First-principles data

Compound, Symmetry, System, Theory, Result
famatinite Cu3SbS4, -, uniaxial strain ε = -0.5% along [001], DFT (r2SCAN), mean ε_trans 0.200 %
β-magnesium diphosphate, -, -, MACE-MPA-0 (machine-learned potential), ΔH_f -2.71 eV/atom
C18H10Cl2O2S2, #14, -, r2SCAN+D3(BJ)-ATM, effective mass of electrons 1.67 m_0
cubic antiperovskite Ca3GeO, -, -, DFT (r2SCAN), 50th-percentile optical transition energy 2.334 eV
PtCo6Ir, #187, -, DFT (LDA), C13 157.2 GPa; C33 484.7 GPa; C44 119.2 GPa; largest local magnetic moment (spin contribution) 1.489 μB; magnetocrystalline anisotropy energy (positive for an easy axis) 0.139 meV per atom; MAE density (easy axis if positive) 2.008 MJ/m³
In2TlHg3Y3Mg3, #44, sheared by +1.5% between the [010] and [001] axes, N12, D(E) averaged from about 0.4 eV below to about 0.4 eV above E_F 0.336 states/eV per atom
Al6Ag6WMoTi2, #69, -, DFT (LDA), computed energy gap 0.00 eV
CV2, #164, -2% equibiaxial strain in (11-20), AM05, D(E) averaged from about 0.2 eV below to about 0.2 eV above E_F 0.543 states/eV per atom; Fermi velocity averaged over the Fermi surface 2.228 10⁵ m/s
PbSn4O9, C2, -, DFT (PBEsol), ΔH_f -1.49 eV/atom
AlInSb2, #160, +2% equibiaxial strain in (0001), DFT (PBEsol), wavenumber of the lowest-lying optical phonon at the Brillouin zone centre (negative if imaginary) 39.92 cm^-1
Zn5Er, #191, -, DFT (PBEsol), ΔH_f -0.29 eV/atom
Rh2SrBa3O9, #164, -, DFT (PBEsol), ΔH_f -1.87 eV/atom